Simulation summary

LAK on r²SCAN geometries predicts that a Zn atom (bonded to 4 O; 2.36 Å from the defect) at interstitial H (charge +1; as a hydroxyl; nearest metals Zn at 2.3 Å, Zn at 2.4 Å, Zn at 2.4 Å, Zn at 2.6 Å and Zn at 2.6 Å) in amorphous In-Zn mixed oxide with a molar In-to-Zn ratio of 1:3 (remark: such values missed their lab check; a learned potential made the glass) has a C_Q(⁶⁷Zn) of 12.4 MHz.
r²SCAN gives a Zn atom (bonded to 4 O; 2.42 Å from the defect) at interstitial H (charge -1; as a hydroxyl; nearest metals Zn at 2.2 Å, Zn at 2.4 Å, Zn at 2.4 Å, Ga at 2.6 Å and In at 2.9 Å) in amorphous oxide with a metal composition of In:Ga:Zn = 1:1:4 (remark: such values missed their lab check; a learned potential made the glass; it may ionize in a larger cell; metals trap two of the electrons, and in HSE06 such forms are almost never as stable as charge +1) a C_Q(⁶⁷Zn) of 10.0 MHz and an EFG tensor asymmetry of 0.46.
r²SCAN predicts that a Zn atom (bonded to 4 O; 2.27 Å from the defect) at an O vacancy holding one H (charge +1; as H on metal; the missing O was bonded to 2 In and 2 Zn; nearest metals In at 2.0 Å, Zn at 2.2 Å, In at 2.2 Å, Zn at 2.3 Å and Ga at 3.4 Å) in amorphous InGaZnO4 with a low mass density of 5.24 g cm⁻³ (remark: such values missed their lab check; a learned potential made the glass) has a C_Q(⁶⁷Zn) of -33.8 MHz and an EFG tensor asymmetry of 0.83.
HSE06 on r²SCAN geometries gives a Zn atom (bonded to 4 O; to 5 O without the defect; 2.61 Å from the defect) at an O vacancy (charge 0; the missing O was bonded to 2 In and 2 Zn; nearest metals In at 1.4 Å, Zn at 2.2 Å, Zn at 2.6 Å, Zn at 2.6 Å and In at 2.7 Å) in amorphous oxide with a metal composition of In:Ga:Zn = 5:1:6 (remark: such values missed their lab check; a learned potential made the glass) a C_Q(⁶⁷Zn) of 35.9 MHz.
r²SCAN gives a Zn atom (bonded to 5 O; 3.91 Å from the defect) at an O vacancy (charge 0; the missing O was bonded to 1 In, 1 Ga and 2 Zn; nearest metals Ga at 1.7 Å, Zn at 1.9 Å, Zn at 2.0 Å, In at 2.9 Å and Ga at 3.2 Å) in amorphous In-Ga-Zn oxide (In:Ga:Zn = 4:2:3) (remark: such values missed their lab check; a learned potential made the glass) a C_Q(⁶⁷Zn) of 7.3 MHz and an EFG tensor asymmetry of 0.74.
r²SCAN gives a Zn atom (bonded to 4 O; 2.85 Å from the defect) at an O vacancy holding one H (charge +1; as H on metal; the missing O was bonded to 1 In and 2 Zn; nearest metals Zn at 1.8 Å, Zn at 1.9 Å, In at 2.8 Å, Zn at 2.8 Å and Zn at 3.3 Å) in amorphous In-Ga-Zn oxide (In:Ga:Zn = 1:1:2) (remark: such values missed their lab check; a learned potential made the glass) a C_Q(⁶⁷Zn) of -10.8 MHz and an EFG tensor asymmetry of 0.81.
r²SCAN gives a Zn atom (bonded to 4 O; 2.52 Å from the defect) at interstitial H (charge -1; as a hydroxyl; nearest metals Zn at 2.5 Å, In at 2.6 Å, In at 2.7 Å, In at 3.4 Å and In at 3.6 Å) in amorphous oxide with a metal composition of In:Ga:Zn = 10:1:1 (remark: such values missed their lab check; a learned potential made the glass; it may ionize in a larger cell; metals trap two of the electrons, and in HSE06 such forms are almost never as stable as charge +1; includes a lasting rearrangement of the glass; the sign means little, as η is near 1) a C_Q(⁶⁷Zn) of -18.3 MHz and an EFG tensor asymmetry of 0.91.
r²SCAN predicts that a Zn atom (bonded to 3 O; to 4 O without the defect; 3.21 Å from the defect) at interstitial H (charge -1; as a hydroxyl; nearest metals Zn at 2.2 Å, Zn at 2.4 Å, In at 2.6 Å, In at 2.6 Å and In at 2.7 Å) in amorphous In-Zn mixed oxide with a molar In-to-Zn ratio of 1:1 (remark: such values missed their lab check; a learned potential made the glass; metals trap two of the electrons, and in HSE06 such forms are almost never as stable as charge +1; includes a lasting rearrangement of the glass) has a C_Q(⁶⁷Zn) of 23.8 MHz and an EFG tensor asymmetry of 0.07.
LAK on r²SCAN geometries predicts that a Zn atom (bonded to 4 O; 3.36 Å from the defect) at an O vacancy holding two H (charge 0; as two H on metals; the missing O was bonded to 1 Ga and 3 Zn; nearest metals Zn at 2.0 Å, Zn at 2.1 Å, Ga at 2.6 Å, Zn at 2.8 Å and Zn at 3.3 Å) in amorphous oxide with a metal composition of In:Ga:Zn = 1:3:6 (remark: such values missed their lab check; a learned potential made the glass) has a C_Q(⁶⁷Zn) of -42.8 MHz.
LAK on r²SCAN geometries predicts that a Zn atom (bonded to 4 O; 2.92 Å from the defect) at an O vacancy holding two H (charge +2; as one H on metal and a hydroxyl; the missing O was bonded to 2 Ga and 2 Zn; nearest metals Ga at 1.8 Å, Zn at 2.2 Å, Ga at 2.3 Å, Zn at 2.5 Å and Ga at 3.2 Å) in amorphous Ga-Zn mixed oxide with a molar Ga-to-Zn ratio of 5:1 (remark: such values missed their lab check; a learned potential made the glass) has a C_Q(⁶⁷Zn) of 14.5 MHz.
LAK on r²SCAN geometries predicts that a Zn atom (bonded to 4 O; 3.70 Å from the defect) at interstitial H (charge +1; as a hydroxyl; nearest metals Ga at 2.3 Å, Zn at 2.7 Å, In at 2.7 Å, Ga at 2.9 Å and In at 2.9 Å) in amorphous In-Ga-Zn oxide (In:Ga:Zn = 1:3:2) (remark: such values missed their lab check; a learned potential made the glass; the sign means little, as η is near 1) has a C_Q(⁶⁷Zn) of 22.4 MHz.